Computed values

Within r²SCAN, Pd6AlSb (space group P4/mmm) (remark: metallic, and in good metals electrons carry most of the heat) is found to have a B/G ratio of 2.74, a longitudinal wave velocity of 4.92 km/s, a shear wave velocity of 2.44 km/s, a mean sound velocity vm of 2.73 km/s, a ΘD of 328 K and a minimum phonon thermal conductivity of 0.88 W m⁻¹ K⁻¹.
Sc8Ga2Sn (space group C2/m) was studied in r²SCAN, where its resistivity–mean free path product along the worst axis equals 37.0 ×10⁻¹⁶ Ω m² and its spin polarization of the current equals 25 %.
Within r2SCAN+rVV10, LaI4 (space group P-1) is found to have an average QTAIM atomic volume of La of 22.6 Å3 and an average QTAIM atomic volume of I of 47.0 Å3.
Within r²SCAN, W2CrMn3 (space group R-3m) is found to have a W 5d orbital occupancy per atom of 5.0, a band center ε_5d − EF of occupied W states of -2.72 eV, a Cr 3d orbital occupancy per atom of 5.2, a band center ε_3d − EF of occupied Cr states of -2.81 eV, a Mn 3d orbital occupancy per atom of 5.8 and a band center ε_3d − EF of occupied Mn states of -2.55 eV.